Relaxed structures from a DFT study of these cases:
- an O vacancy with 2 N in place of 2 O beside it near the interface of orthorhombic Hf0.5Zr0.5O2(100) on amorphous SiO2
- an O vacancy near the interface of orthorhombic Hf0.5Zr0.5O2(100) on amorphous SiO2

They can include metastable forms and reference structures, such as a clean host or a free molecule. Learned potentials proposed many of the starting structures, and made any amorphous part.

A periodic cell (Hf25N2O171Si37Zr25, charge +2), relaxed in r2SCAN:
260
Lattice="11.3069 0 0 0.0483 11.343 0 0 0 25.8547" pbc="T T T"
O 9.648 8.001 -0.002
O 11.168 10.282 0
O 6.699 1.071 0.161
O 2.842 6.007 0.183
O 4.91 7.655 0.24
O 9.272 1.888 0.3
O 0.291 6.771 0.335
O 7.228 8.842 0.276
O 4.834 4.105 0.424
O 2.412 10.917 0.364
Zr 2.402 1.839 0.933
Zr 9.079 4.124 0.932
Hf 1.052 4.95 0.886
Hf 3.517 9.292 1.039
Zr 11.262 8.621 1.164
Zr 4.616 5.838 1.296
Zr 6.801 10.7 1.272
Hf 10.449 0.61 1.418
Hf 5.89 2.773 1.362
Hf 8.206 7.404 1.402
O 8.774 10.733 1.744
O 4.225 1.591 1.79
O 10.886 3.699 1.823
O 6.565 6.197 1.869
O 1.823 8.454 1.892
O 7.666 3.333 2.436
O 2.007 3.427 2.434
O 5.304 10.107 2.438
O 0.909 1.102 2.462
O 8.871 5.617 2.59
O 9.89 7.939 2.554
O 6.468 1.037 2.749
O 3.217 5.606 2.704
O 4.129 7.946 2.675
O 11.021 10.241 2.688
O 5.267 4.013 3.035
O 0.686 6.132 2.966
O 7.457 8.665 2.998
O 9.765 1.618 3.115
O 2.982 10.743 3.066
Zr 4.578 0.523 3.623
Zr 0.237 2.863 3.601
Zr 7.028 5.122 3.645
Zr 2.383 7.338 3.608
Zr 9.237 9.709 3.708
Hf 7.931 1.824 4.012
Hf 3.398 4.084 4.023
Hf 10.281 6.31 4.002
Hf 5.61 8.608 3.974
Hf 1.228 10.895 3.989
O 3.457 1.988 4.491
O 10.297 4.245 4.524
O 5.784 6.541 4.496
O 1.218 8.803 4.533
O 8.05 11.107 4.537
O 0.483 1.296 5.059
O 7.272 3.563 5.077
O 9.539 8.102 5.055
O 5.023 10.357 5.079
O 1.642 3.572 5.243
O 2.718 5.827 5.154
O 8.427 5.842 5.228
O 6.138 1.315 5.337
O 3.905 8.104 5.305
O 10.68 10.393 5.293
O 6.912 8.827 5.715
O 9.138 2.018 5.78
O 4.642 4.258 5.753
O 0.139 6.527 5.753
O 2.423 11.081 5.773
Zr 2.275 1.813 6.29
Zr 9.081 4.096 6.285
Zr 4.536 6.354 6.278
Zr 0.037 8.64 6.265
Zr 6.821 10.909 6.29
Hf 10.338 0.639 6.618
Hf 8.084 7.433 6.574
Hf 3.619 9.696 6.646
Hf 5.837 2.885 6.662
Hf 1.337 5.144 6.657
O 6.38 6.243 7.15
O 4.103 1.736 7.242
O 10.929 3.975 7.183
O 1.878 8.582 7.204
O 8.652 10.832 7.17
O 9.834 7.978 7.633
O 0.801 1.137 7.659
O 7.593 3.451 7.735
O 3.111 5.674 7.74
O 8.75 5.702 7.842
O 5.376 10.254 7.753
O 1.988 3.403 7.947
O 4.238 8 7.921
O 11.002 10.215 7.893
O 6.492 1.179 7.96
O 9.745 1.741 8.446
O 0.725 6.295 8.395
O 7.457 8.535 8.382
O 5.216 3.955 8.493
O 3.022 10.821 8.456
Zr 0.161 2.915 8.946
Zr 6.899 5.249 8.914
Zr 2.462 7.435 8.882
Zr 9.162 9.756 8.908
Zr 4.718 0.664 8.974
Hf 10.144 6.488 9.155
Hf 1.158 10.864 9.169
Hf 7.91 1.919 9.312
Hf 5.665 8.708 9.32
Hf 3.396 4.054 9.373
O 10.351 4.434 9.827
O 5.619 6.637 9.774
O 1.213 8.774 9.808
O 8.074 11.21 9.888
O 3.505 1.974 10.048
O 0.562 1.244 10.214
O 9.566 8.198 10.217
O 2.716 5.829 10.323
O 7.292 3.705 10.4
O 8.383 5.981 10.379
O 4.974 10.479 10.446
O 10.659 10.434 10.49
O 6.172 1.459 10.607
O 1.579 3.581 10.571
O 3.829 8.237 10.659
O 6.914 8.944 11.014
O 9.145 2.174 11.117
O 11.224 6.692 11.088
O 4.58 4.316 11.229
O 2.095 10.831 11.171
Zr 9.048 4.278 11.474
Zr 0.15 8.796 11.539
Zr 2.134 1.606 11.558
Zr 4.421 6.429 11.576
Hf 1.113 5.346 11.694
Zr 6.868 10.972 11.681
Hf 10.189 0.573 11.82
Hf 8.153 7.528 11.809
Hf 6.011 3.008 12.047
Hf 3.61 9.788 12.027
O 6.391 6.265 12.197
O 10.896 4.001 12.369
O 8.591 11.136 12.574
O 9.719 8.423 12.717
O 0.335 1.683 12.77
N 2.245 6.955 12.765
O 3.447 0.613 12.922
O 8.855 5.801 12.981
N 2.027 8.479 13.031
O 6.153 1.148 13.071
O 2.141 3.171 13.132
O 11.065 10.384 13.126
O 7.592 3.737 13.209
O 5.196 10.28 13.259
O 4.654 7.492 13.406
Si 0.454 3.218 13.52
O 4.696 3.022 13.562
O 7.311 8.152 13.588
Si 6.174 7.053 13.681
Si 4.846 0.488 13.804
O 0.952 5.08 13.885
Si 10.115 9.352 13.995
Si 3.357 3.491 14.238
Si 7.974 5.064 14.17
Si 2.198 6.072 14.269
O 3.453 5.081 14.488
O 6.62 5.838 14.682
O 11.215 8.386 14.713
Si 1.498 8.557 14.828
O 11.129 2.903 14.929
O 9.055 9.683 15.149
O 4.691 0.784 15.397
O 2.078 7.162 15.428
O 2.882 2.623 15.509
O 8.904 4.941 15.475
O 0.349 0.447 15.889
O 1.755 9.692 15.96
Si 11.065 1.907 16.196
Si 4.098 1.973 16.385
O 9.463 7.371 16.464
O 9.507 1.713 16.572
O 5.082 3.262 16.552
Si 9.23 8.972 16.63
Si 9.459 5.784 16.77
Si 0.651 10.525 16.878
O 10.873 5.09 17.169
O 10.601 9.667 17.197
O 7.5 3.165 17.337
O 0.559 2.655 17.382
O 7.879 9.232 17.506
Si 6.047 3.66 17.799
O 3.639 1.501 17.858
Si 8.7 2.25 17.869
O 8.61 5.569 18.102
Si 11.116 3.841 18.201
O 6.085 5.228 18.233
O 1.152 11.096 18.313
O 8.074 1.011 18.683
O 9.739 3.15 18.74
Si 7.177 8.971 18.977
O 5.565 2.763 19.051
Si 7.366 5.862 19.057
O 5.555 9.076 19.225
Si 4.246 1.875 19.342
O 0.733 4.285 19.415
O 7.435 7.433 19.36
O 1.323 6.874 19.698
Si 0.468 10.9 19.796
O 10.238 11.342 19.752
Si 8.602 0.13 19.933
O 0.553 9.325 20.044
O 7.91 10.033 19.96
O 4.665 0.511 20.071
O 3.308 2.677 20.407
Si 1.216 5.426 20.418
O 3.115 8.73 20.387
O 7.51 5.099 20.464
Si 1.581 8.22 20.567
Si 4.723 8.786 20.614
O 1.127 0.366 21.007
O 2.688 5.122 20.978
O 5.137 4.319 21.24
O 8.288 0.937 21.284
O 5.202 7.426 21.364
Si 3.613 3.908 21.456
Si 4.735 0.165 21.659
Si 6.635 4.611 21.729
O 0.205 5.523 21.684
O 5.091 9.935 21.696
O 1.114 7.938 22.102
O 7.325 3.261 22.265
O 3.34 0.454 22.379
O 5.881 1.044 22.378
Si 7.374 1.659 22.378
Si 1.746 0.631 22.478
Si 0.456 6.636 22.837
O 6.507 5.755 22.876
Si 5.465 7 22.909
O 1.416 2.111 23.071
O 3.404 3.662 23.05
O 1.251 10.935 23.625
O 4.082 6.664 23.672
O 10.395 6.802 23.68
O 8.101 1.371 23.802
O 6.156 8.211 23.764
O 1.591 6.201 23.891
Si 2.492 2.827 24.095
Si 2.814 6.932 24.672
O 3.279 1.717 24.96
O 2.631 8.464 25.171
Si 1.124 11.112 25.215
Si 7.901 1.901 25.282
Si 10.156 6.455 25.258
Si 5.855 8.676 25.26
O 1.837 3.574 25.444
O 10.643 4.793 25.492
O 7.405 3.405 25.641
O 5.18 10.103 25.648
O 0.57 1.23 25.767
O 8.61 5.91 25.821

A periodic cell (Hf25N2O171Si37Zr25, charge +2), relaxed in r2SCAN:
260
Lattice="11.3069 0 0 0.0483 11.343 0 0 0 25.8547" pbc="T T T"
O 6.694 1.056 0.175
O 2.838 5.992 0.158
O 4.905 7.649 0.235
O 9.27 1.858 0.27
O 0.293 6.75 0.324
O 7.226 8.818 0.264
O 4.832 4.077 0.406
O 2.417 10.906 0.353
Zr 2.413 1.815 0.914
Zr 9.086 4.098 0.918
Hf 1.058 4.936 0.885
Hf 3.522 9.29 1.054
Zr 11.274 8.598 1.152
Zr 4.622 5.818 1.26
Zr 6.811 10.677 1.265
Hf 10.455 0.588 1.399
Hf 5.892 2.754 1.357
Hf 8.21 7.384 1.394
O 8.784 10.706 1.738
O 4.236 1.563 1.777
O 10.891 3.673 1.81
O 6.569 6.175 1.853
O 1.83 8.427 1.89
O 0.922 1.073 2.438
O 7.68 3.302 2.424
O 2.015 3.4 2.423
O 5.324 10.071 2.431
O 9.906 7.91 2.549
O 8.876 5.595 2.59
O 3.224 5.578 2.664
O 4.137 7.926 2.691
O 11.033 10.215 2.677
O 6.479 1.004 2.752
O 5.285 3.995 3.013
O 0.698 6.103 2.951
O 7.477 8.639 2.997
O 3.001 10.707 3.019
O 9.78 1.594 3.095
Zr 4.593 0.484 3.612
Zr 0.253 2.832 3.582
Zr 7.043 5.098 3.63
Zr 2.394 7.304 3.601
Zr 9.258 9.678 3.699
Hf 7.952 1.794 3.996
Hf 3.415 4.06 3.99
Hf 10.295 6.285 3.993
Hf 5.635 8.573 3.973
Hf 1.251 10.867 3.964
O 3.486 1.967 4.463
O 10.324 4.224 4.513
O 5.819 6.514 4.484
O 1.256 8.783 4.531
O 8.1 11.083 4.547
O 0.508 1.261 5.021
O 7.301 3.537 5.054
O 2.749 5.792 5.117
O 9.567 8.076 5.061
O 5.055 10.318 5.06
O 1.663 3.543 5.223
O 8.459 5.82 5.249
O 6.176 1.269 5.335
O 3.951 8.055 5.337
O 10.706 10.362 5.285
O 4.691 4.238 5.697
O 0.179 6.516 5.726
O 6.963 8.801 5.716
O 2.478 11.061 5.72
O 9.172 2.002 5.756
Zr 2.304 1.779 6.256
Zr 9.113 4.073 6.275
Zr 4.586 6.301 6.272
Zr 0.058 8.614 6.258
Zr 6.864 10.869 6.292
Hf 10.346 0.606 6.595
Hf 5.884 2.864 6.619
Hf 1.367 5.123 6.62
Hf 8.129 7.418 6.598
Hf 3.651 9.669 6.635
O 6.436 6.253 7.146
O 4.14 1.761 7.21
O 10.945 3.992 7.178
O 1.889 8.59 7.209
O 8.676 10.82 7.223
O 0.804 1.114 7.593
O 7.64 3.427 7.712
O 3.132 5.644 7.676
O 9.879 7.951 7.669
O 5.409 10.22 7.712
O 1.994 3.371 7.903
O 8.809 5.688 7.904
O 11.021 10.184 7.885
O 6.536 1.151 7.982
O 4.238 7.991 7.993
O 9.765 1.771 8.415
O 5.277 3.988 8.351
O 0.743 6.307 8.366
O 7.504 8.559 8.411
O 3.055 10.845 8.367
Zr 4.739 0.64 8.938
Zr 0.168 2.894 8.903
Zr 6.976 5.207 8.9
Zr 2.437 7.429 8.879
Zr 9.237 9.701 8.943
Hf 1.198 10.865 9.127
Hf 3.483 4.003 9.241
Hf 10.214 6.47 9.238
Hf 7.948 1.913 9.329
Hf 5.7 8.698 9.332
O 5.743 6.612 9.755
O 10.471 4.458 9.931
O 1.356 8.81 9.902
O 3.554 1.972 9.992
O 8.32 11.26 10.047
O 0.585 1.248 10.108
O 2.766 5.788 10.201
O 9.618 8.132 10.28
O 5.06 10.467 10.348
O 7.371 3.686 10.385
O 1.638 3.51 10.531
O 8.407 5.969 10.461
O 10.764 10.346 10.487
O 6.226 1.44 10.623
O 3.942 8.189 10.82
O 4.792 4.232 10.919
O 2.238 10.988 10.974
O 9.224 2.232 11.126
O 6.959 8.95 11.058
O 0.236 6.707 11.212
Zr 4.484 6.269 11.416
Zr 2.138 1.621 11.487
Zr 9.091 4.281 11.507
Hf 9.973 0.425 11.713
Hf 1.331 5.113 11.709
Zr 0.263 8.763 11.669
Zr 6.77 10.975 11.719
Hf 8.136 7.525 11.891
Hf 3.498 9.848 12.025
Hf 6.011 3.005 12.07
O 6.274 6.3 12.351
O 0.216 1.551 12.61
O 10.938 4.161 12.613
N 3.251 5.132 12.725
O 8.435 11.175 12.679
O 9.711 8.369 12.783
O 3.382 0.71 12.914
O 8.816 5.79 13.026
O 6.039 1.188 13.095
O 2.393 6.367 13.116
N 2.007 9.062 13.119
O 10.886 10.436 13.119
O 1.831 3.305 13.244
O 7.646 3.678 13.232
O 5.114 10.303 13.241
Si 0.247 2.911 13.457
O 4.591 3.229 13.457
O 7.226 8.111 13.701
Si 4.743 0.508 13.82
Si 6.201 6.931 13.895
Si 10.098 9.345 14.04
O 4.619 7.242 14.109
Si 3.247 3.813 14.16
Si 8.049 4.966 14.227
Si 3.209 6.575 14.593
O 11.292 8.469 14.722
O 6.702 5.693 14.804
Si 1.563 8.856 14.777
O 10.923 2.833 14.881
O 3.27 5.107 15.209
O 9.023 9.663 15.179
O 2.858 2.676 15.325
O 4.62 0.813 15.398
O 2.359 7.589 15.438
O 9.019 4.888 15.5
O 0.134 0.462 15.905
O 1.716 9.897 16.022
Si 10.89 1.921 16.219
Si 3.992 2.072 16.292
O 9.459 7.375 16.437
O 5.046 3.301 16.5
O 9.348 1.761 16.626
Si 9.2 8.966 16.659
Si 9.458 5.804 16.798
Si 0.556 10.596 16.922
O 0.448 2.694 17.335
O 10.862 5.16 17.276
O 10.55 9.667 17.252
O 7.425 3.257 17.399
O 7.832 9.196 17.515
O 3.503 1.624 17.78
Si 5.94 3.721 17.782
Si 8.594 2.319 17.94
O 8.521 5.619 18.067
Si 11.073 3.858 18.238
O 5.985 5.293 18.222
O 1.042 11.205 18.344
O 7.96 1.082 18.748
O 9.682 3.194 18.782
O 5.438 2.824 19.022
Si 7.288 5.883 19.044
Si 7.105 8.968 18.976
O 5.477 9.058 19.178
Si 4.117 1.929 19.273
O 0.73 4.242 19.442
O 7.376 7.444 19.407
O 1.244 6.871 19.677
O 10.13 11.325 19.744
Si 0.369 10.926 19.809
Si 8.505 0.145 19.948
O 4.537 0.547 19.982
O 0.499 9.345 20.012
O 7.793 10.061 19.953
O 3.214 2.712 20.387
O 7.45 5.073 20.423
Si 1.185 5.427 20.412
O 3.046 8.723 20.356
Si 1.509 8.226 20.535
Si 4.652 8.796 20.577
O 0.999 0.387 21.034
O 2.67 5.172 20.969
O 5.093 4.308 21.248
O 8.245 0.928 21.318
Si 3.56 3.925 21.441
O 5.146 7.456 21.35
Si 4.653 0.204 21.569
O 5.024 9.977 21.621
Si 6.594 4.613 21.711
O 0.18 5.512 21.683
O 1.045 7.95 22.073
O 3.269 0.48 22.319
O 5.797 1.093 22.284
O 7.293 3.276 22.271
Si 7.301 1.671 22.367
Si 1.68 0.639 22.473
O 6.483 5.782 22.836
Si 0.426 6.639 22.822
Si 5.436 7.022 22.884
O 3.338 3.672 23.033
O 1.355 2.108 23.09
O 1.238 10.916 23.618
O 4.068 6.672 23.666
O 10.37 6.786 23.674
O 6.13 8.229 23.745
O 8.008 1.349 23.793
O 1.574 6.226 23.869
Si 2.457 2.818 24.084
Si 2.798 6.938 24.662
O 3.263 1.705 24.929
O 2.619 8.464 25.18
Si 1.127 11.091 25.206
Si 7.884 1.883 25.275
Si 10.154 6.434 25.252
Si 5.847 8.67 25.251
O 1.829 3.557 25.449
O 10.646 4.774 25.486
O 7.403 3.39 25.64
O 5.181 10.097 25.652
O 0.57 1.21 25.755
O 8.611 5.888 25.819
O 11.173 10.261 25.849
O 9.65 7.981 25.852

A periodic cell (Hf25N2O171Si37Zr25, charge +2), relaxed in r2SCAN:
260
Lattice="11.3069 0 0 0.0483 11.343 0 0 0 25.8547" pbc="T T T"
O 9.651 7.971 0.008
O 11.176 10.268 0.012
O 6.693 1.042 0.182
O 9.269 1.825 0.246
O 2.837 6.003 0.202
O 4.895 7.648 0.238
O 7.221 8.808 0.285
O 4.834 4.079 0.447
O 0.286 6.735 0.354
O 2.428 10.916 0.383
Zr 2.429 1.822 0.931
Zr 9.09 4.075 0.927
Hf 1.054 4.925 0.918
Hf 3.517 9.29 1.09
Zr 11.283 8.594 1.156
Zr 4.623 5.83 1.288
Zr 6.821 10.674 1.286
Hf 10.456 0.586 1.417
Hf 5.897 2.742 1.376
Hf 8.218 7.369 1.411
O 8.792 10.69 1.75
O 4.245 1.543 1.798
O 10.896 3.637 1.822
O 6.571 6.165 1.879
O 1.827 8.414 1.93
O 7.69 3.284 2.438
O 2.027 3.391 2.445
O 0.936 1.057 2.461
O 5.343 10.052 2.462
O 8.887 5.573 2.596
O 9.924 7.89 2.559
O 3.257 5.56 2.722
O 4.149 7.9 2.682
O 11.039 10.203 2.681
O 6.487 0.991 2.76
O 0.715 6.06 2.972
O 7.492 8.606 3.014
O 3.015 10.672 3.034
O 9.781 1.575 3.11
O 5.299 3.947 3.06
Zr 4.608 0.465 3.626
Zr 0.269 2.811 3.601
Zr 7.051 5.071 3.649
Zr 2.411 7.283 3.623
Zr 9.27 9.654 3.709
Hf 7.954 1.775 4.015
Hf 3.427 4.033 4.031
Hf 10.305 6.257 4.007
Hf 5.642 8.545 3.98
Hf 1.256 10.842 3.971
O 3.485 1.934 4.477
O 10.325 4.192 4.532
O 5.811 6.481 4.511
O 1.249 8.75 4.541
O 8.089 11.054 4.544
O 0.512 1.233 5.035
O 7.302 3.512 5.081
O 9.573 8.048 5.072
O 5.058 10.293 5.078
O 1.665 3.514 5.237
O 2.752 5.772 5.183
O 8.461 5.788 5.24
O 6.172 1.25 5.337
O 3.934 8.037 5.297
O 10.709 10.334 5.275
O 6.952 8.763 5.718
O 2.465 11.016 5.74
O 9.172 1.967 5.773
O 4.671 4.199 5.757
O 0.172 6.468 5.753
Zr 2.322 1.747 6.27
Zr 9.115 4.038 6.285
Zr 4.574 6.298 6.291
Zr 0.077 8.581 6.263
Zr 6.855 10.847 6.286
Hf 10.366 0.572 6.59
Hf 8.124 7.381 6.59
Hf 3.655 9.629 6.637
Hf 5.867 2.824 6.658
Hf 1.369 5.082 6.669
O 6.437 6.178 7.146
O 4.153 1.665 7.217
O 10.949 3.93 7.218
O 1.917 8.523 7.211
O 8.677 10.785 7.189
O 0.821 1.075 7.603
O 7.634 3.383 7.737
O 9.884 7.914 7.666
O 5.423 10.173 7.734
O 3.156 5.591 7.789
O 11.027 10.154 7.848
O 2.032 3.315 7.897
O 8.811 5.623 7.874
O 4.282 7.92 7.898
O 6.543 1.097 7.977
O 9.771 1.706 8.437
O 5.264 3.89 8.445
O 0.764 6.212 8.387
O 7.51 8.489 8.384
O 3.077 10.768 8.406
Zr 0.218 2.78 8.895
Zr 6.968 5.168 8.891
Zr 2.5 7.368 8.905
Zr 9.207 9.705 8.903
Zr 4.766 0.574 8.968
Hf 1.218 10.732 9.134
Hf 10.199 6.466 9.188
Hf 7.946 1.853 9.332
Hf 3.448 3.974 9.334
Hf 5.695 8.671 9.319
O 5.69 6.562 9.736
O 1.23 8.701 9.756
O 3.589 1.901 10.019
O 10.574 4.428 10.043
O 8.267 11.207 9.998
O 0.607 1.107 10.113
O 9.577 8.161 10.281
O 7.326 3.651 10.403
O 2.675 5.734 10.436
O 8.453 5.916 10.411
O 10.713 10.329 10.421
O 5.058 10.408 10.409
O 1.628 3.363 10.474
O 6.225 1.383 10.628
O 3.868 8.124 10.562
O 4.686 4.271 11.046
O 0.043 6.699 10.98
O 6.968 8.9 11.008
O 9.178 2.163 11.131
O 2.188 10.712 11.105
Zr 4.526 6.333 11.436
Zr 2.178 1.429 11.466
Hf 0.895 5.022 11.457
Zr 0.181 8.705 11.538
Zr 9.001 4.228 11.554
Hf 10.034 0.392 11.703
Zr 6.779 10.917 11.755
Hf 8.245 7.512 11.85
Hf 6.001 2.978 12.025
O 6.433 6.273 12.178
Hf 3.602 9.584 12.191
O 0.322 1.422 12.646
O 10.788 3.867 12.581
O 8.499 11.094 12.636
N 2.016 8.169 12.836
O 3.435 0.729 12.896
O 9.874 8.187 12.889
O 8.819 5.768 13.029
O 10.969 10.304 13.033
O 6.107 1.234 13.126
O 1.933 3.282 13.07
O 7.513 3.755 13.239
O 4.662 7.658 13.162
O 0.954 5.79 13.307
O 5.216 10.376 13.309
Si 0.355 2.822 13.429
O 4.575 3.217 13.404
O 3.375 5.465 13.621
Si 6.143 7.141 13.599
O 7.309 8.209 13.556
Si 4.776 0.58 13.814
Si 2.183 6.665 13.804
N 2.381 9.336 13.774
Si 3.245 3.849 13.965
Si 10.228 9.274 14.073
Si 7.868 5.098 14.201
O 6.508 5.929 14.642
O 11.246 2.723 14.924
O 0.097 8.611 14.954
Si 1.681 8.77 15.243
O 9.096 9.63 15.163
O 4.49 1.067 15.34
O 2.251 7.227 15.314
O 2.923 3.249 15.429
O 8.745 4.98 15.542
O 0.367 0.327 16.011
Si 11.108 1.814 16.254
Si 4.029 2.358 16.27
O 5.192 3.465 16.488
O 9.475 7.369 16.479
O 9.532 1.709 16.574
O 1.788 9.582 16.63
Si 9.186 8.963 16.667
Si 9.432 5.786 16.801
O 10.835 5.024 17.096
Si 0.553 10.514 17.163
O 0.595 2.64 17.384
O 7.554 3.225 17.372
O 10.46 9.7 17.383
O 7.784 9.186 17.478
O 3.514 1.87 17.733
Si 6.102 3.753 17.796
Si 8.72 2.255 17.868
Si 11.13 3.831 18.178
O 8.698 5.627 18.215
O 6.162 5.308 18.258
O 0.926 11.283 18.529
O 8.046 1.009 18.621
O 9.78 3.112 18.755
Si 7.067 8.971 18.946
O 5.538 2.849 19.008
Si 7.417 5.915 19.129
O 5.437 9.001 19.134
Si 4.155 2.04 19.242
O 0.739 4.34 19.374
O 7.434 7.485 19.435
O 1.216 6.934 19.705
Si 8.414 0.161 19.944
O 4.498 0.618 19.919
O 7.668 10.103 19.93
Si 0.278 10.962 19.986
O 10.029 11.26 19.956
O 0.485 9.39 20.169
O 3.268 2.812 20.37
Si 1.171 5.474 20.407
O 3.035 8.755 20.382
O 7.525 5.139 20.531
Si 1.511 8.253 20.606
Si 4.644 8.819 20.562
O 2.65 5.227 20.99
O 0.879 0.5 21.152
O 8.064 1.056 21.219
O 5.104 4.433 21.227
Si 3.583 4.007 21.449
O 5.138 7.502 21.371
Si 4.609 0.258 21.51
O 5.037 10.044 21.545
O 0.17 5.515 21.685
Si 6.591 4.693 21.77
O 1.093 7.921 22.144
O 3.223 0.483 22.264
O 5.694 1.178 22.278
Si 7.204 1.734 22.372
O 7.22 3.34 22.365
Si 1.661 0.694 22.535
O 6.46 5.85 22.899
Si 0.435 6.607 22.855
Si 5.405 7.082 22.911
O 3.385 3.706 23.038
O 1.384 2.165 23.155
O 4.033 6.721 23.678
O 10.373 6.763 23.695
O 1.254 10.943 23.66
O 7.948 1.344 23.767
O 6.093 8.301 23.754
O 1.567 6.18 23.918
Si 2.517 2.86 24.116
Si 2.775 6.943 24.7
O 3.312 1.73 24.949
O 2.572 8.465 25.224
Si 1.135 11.101 25.244
Si 7.874 1.866 25.264
Si 10.154 6.418 25.274
Si 5.837 8.685 25.279
O 1.873 3.575 25.483
O 10.652 4.757 25.508
O 7.404 3.373 25.652
O 5.171 10.104 25.698
O 0.585 1.222 25.787
O 8.615 5.87 25.834
